First-principles data

Formula, Symmetry, System, lab value, Method, Remark, Result
3C-SiC(110) covered by ScB12, -, -, -, r²SCAN with HSE06 band edges, this method failed its lab check, φBn 0.76 eV; φBp 1.46 eV
ZnTe(110) covered by TaPd3, -, -, -, r²SCAN with HSE06 band edges, this method failed its lab check, φBn 1.14 eV; φBp 0.82 eV
CaO2(001)/SrCaSn(100) stack, -, -, -, r²SCAN+rVV10, -, work of separation per unit area 2.43 J m⁻²; shortest interatomic distance across the interface 2.10 Å; interfacial dipole energy 0.88 eV
Mg2SiO4(101)/CaH2(001) stack, -, -, -, r²SCAN+rVV10, -, work of separation per unit area 1.96 J m⁻²; shortest interatomic distance across the interface 1.85 Å; interfacial dipole energy -0.58 eV
Cd2SeTe(001) covered by Ti3Ir, -, -, -, r2SCAN meta-GGA, -, interfacial energy γ 0.28 J m⁻²
CdTe(001) covered by Eu, -, -, -, r²SCAN with HSE06 band edges, this method failed a lab check: a barrier's change between two contacts on one III–V crystal; this method failed a lab check: a barrier's change between two nitrides or other such compounds on Si or Ge, φBn 0.08 eV; φBp 1.16 eV
ScAg on GaN(0001), -, -, -, r²SCAN with HSE06 band edges, this method failed its lab check, φBn 0.99 eV; φBp 2.16 eV
InAlP2(110) covered by Nb3Pt, -, -, -, r2SCAN meta-GGA, -, interfacial energy γ 0.61 J m⁻²
junction between BiSc0.25Lu0.75O3 and Ba0.5Sr0.5Zr0.5Ti0.5O3 (substrate: Ba0.5Sr0.5Zr0.5Ti0.5O3(001)), -, -, -, a dielectric-dependent hybrid+SOC, -, ΔEv (BiSc0.25Lu0.75O3 relative to Ba0.5Sr0.5Zr0.5Ti0.5O3) 1.090 eV; calculated bandgap of BiSc0.25Lu0.75O3 3.558 eV; calculated bandgap of Ba0.5Sr0.5Zr0.5Ti0.5O3 4.225 eV
brookite-type TiO2(110) with an Ag(111) overlayer, -, -, -, r²SCAN+rVV10, this method failed a lab check: a work of adhesion's change between two substrates, interface separation energy 0.71 J m⁻²; work of adhesion (limited to the metal's work of cohesion) 0.71 J m⁻²; contact angle 115 degrees
crystalline OsPt on amorphous Al2O3 with 2 O/nm² between them, -, -, -, r2SCAN meta-GGA, a learned potential made the glass, vacuum work function of the separated metal slab 5.815 eV; W_sep (unrelaxed) 1.256 J m⁻²
tetragonal ordered In0.5Ga0.5Sb, P-4m2, -, "In0.5Ga0.5Sb (alloy, F-43m): electronic permittivity = 14.9 (polycrystal, 300 K, infrared reflectivity)", HSE06 hybrid DFT, a coarse k-mesh leaves it low, dielectric constant ε(∞) 12.5
AlGaN2(10-10) covered by NbIr3, -, -, -, r²SCAN with HSE06 band edges, this method failed its lab check, φBn 1.83 eV; φBp 2.36 eV
Cd2SeTe(001) covered by Au, -, -, -, r2SCAN meta-GGA, -, interfacial energy γ 0.61 J m⁻²
a-Sc0.9La0.1O1.5/GaN, -, -, -, r²SCAN with hybrid band edges, a learned potential made the glass, valence-band offset ΔEv (barrier for holes) 1.03 eV
BaNbO3(100)/Mg3NF3(100) interface, -, -, -, r²SCAN+rVV10 with HSE06 band edges, this method failed a lab check: a barrier's change between two metals on one substrate, φBn 1.34 eV; φBp 4.15 eV
Nb2O5(100)/MgAl2O4(111) stack, -, -, -, r²SCAN+rVV10, -, work of separation per unit area 3.01 J m⁻²; shortest interatomic distance across the interface 1.86 Å; interfacial dipole energy 2.99 eV
As in place of Si at the interface of TiSi(001) on Si(111), -, 1.95×10¹⁴ per cm², -, HSE06 hybrid DFT, an idealized interface; the same calculation in r2SCAN failed its lab check, Schottky barrier height for electrons 0.23 eV; p-type Schottky barrier height 0.92 eV
zinc blende-type BN(110) with a NiAl(110) overlayer, -, -, -, r²SCAN+rVV10, -, interlayer distance at the interface 1.88 Å
β-Al1.25In0.25Ga0.5O3/β-In0.25Ga1.75O3 on β-AlIn0.25Ga0.75O3(−201), -, -, -, a dielectric-dependent hybrid+SOC, -, ΔEc (β-In0.25Ga1.75O3 relative to β-Al1.25In0.25Ga0.5O3) -0.797 eV; calculated bandgap of β-Al1.25In0.25Ga0.5O3 5.983 eV; calculated bandgap of β-In0.25Ga1.75O3 4.899 eV
largely disordered TcY on amorphous Al2O3, -, -, -, r2SCAN meta-GGA, a learned potential made the glass; this method failed its lab check, metal gate effective work function 3.544 eV
P42/mnm IrO2(101) on C2/m Al2O3(100), -, -, -, r²SCAN+rVV10, this method failed a lab check: work of separation, work of separation per unit area 1.34 J m⁻²
OsAl2(101)/cubic HfO2(111) stack, -, -, -, r²SCAN+rVV10, -, work of separation per unit area 1.45 J m⁻²; shortest interatomic distance across the interface 1.80 Å; interfacial dipole energy 1.40 eV
Ba2SnO4(001)/InGaSb2(001) [zincblende (100)] stack, -, -, -, r²SCAN+rVV10, -, work of separation per unit area 0.64 J m⁻²; shortest interatomic distance across the interface 1.82 Å; interfacial dipole energy -2.56 eV
P63/mmc MoSe2(0001) on F-43m InP(110), -, -, -, r²SCAN+rVV10, -, work of separation per unit area 0.27 J m⁻²; shortest interatomic distance across the interface 3.33 Å; interfacial dipole energy -0.05 eV
P63/mmc Nd(0001) on I-42m Cu2ZnGeS4(110), -, -, -, r²SCAN+rVV10, this method failed a lab check: work of separation, work of separation per unit area 3.01 J m⁻²
ScNi2(111)/hexagonal BN(0001) interface, -, -, -, r²SCAN+rVV10 with HSE06 band edges, this method failed a lab check: a barrier's change between two metals on one substrate, φBn 2.40 eV; φBp 3.11 eV
PtTe2(0001)/PdSe(100) stack, -, -, -, r²SCAN+rVV10, this method failed a lab check: work of separation, work of separation per unit area 0.76 J m⁻²
ferroelectric orthorhombic HfO2(100)/ScN(100) heterointerface, -, -, -, r²SCAN+rVV10 with HSE06 band edges, -, ΔEv (HfO2 relative to ScN) -2.68 eV; ΔEc (HfO2 relative to ScN) 2.44 eV
tetragonal HfO2(100) (distorted by relaxation)/Au(110) stack, -, -, -, r²SCAN+rVV10, this method missed its lab check, out-of-plane electronic dielectric constant of the film 4.89
Pm-3m LaAlO3(110) on Fm-3m TiN(100), -, -, -, r²SCAN+rVV10, this method missed its lab check, "static dielectric constant κ of the film's parent bulk crystal perpendicular to the interface 29.5; optical permittivity ε_opt of the film material (bulk crystal, along the film normal) 4.48"
Zr-terminated Zr2SnC(0001) with a RuAl(110) overlayer, -, -, -, r²SCAN+rVV10, -, interface separation energy 4.52 J m⁻²; work of adhesion (limited to the metal's work of cohesion) 4.52 J m⁻²; contact angle 48 degrees; interlayer distance at the interface 2.45 Å